DFT results

| Crystal | System | Theory | Remark | ¹⁷O NMR quadrupolar coupling parameter C_Q [MHz] |
|---|---|---|---|---|
| low-density amorphous InGaZnO₄ (5.53 g/cm³) | O atom (bonded to 1 In and 3 Zn at 1.93 to 2.10 Å), pristine, quenched model 3 | r2SCAN with semicore states | such values missed their lab check; a learned potential made the glass | 1.91 |